Computed values

the bond scission of adsorbed MoO2F2 that gives MoOF2* and O* on molybdenum (110) was studied in RPBE//rev-vdW-DF2 (remark: this method puts whole depositions too far uphill), where its reaction energy at infinite separation of the adsorbed species equals -0.38 eV.
Within HSE06 on r2SCAN geometries, an O atom (neighbours Ga at 1.85 Å (which has 4 O), Ga at 1.93 Å (5 O), Ga at 1.99 Å (5 O); 1.76 Å from the defect) at an O vacancy (charge +1; the missing O was bonded to 3 Ga; nearest metals Ga at 1.5 Å, Ga at 2.4 Å, Ga at 2.7 Å, Ga at 2.8 Å and Ga at 3.1 Å) in amorphous In-Ga-O with In:Ga = 1:5 (remark: not checked against measurements; a learned potential made the glass; it may ionize in a larger cell; this form is never the stable one in HSE06) is found to have an oxygen-17 isotropic hyperfine coupling (HFC) of -62.5 MHz, an oxygen-17 principal hyperfine parameter A of smallest magnitude of -56.5 MHz, a ¹⁷O HFC tensor principal value of intermediate magnitude of -56.6 MHz and a principal ¹⁷O HFCC (largest in magnitude) of -74.4 MHz.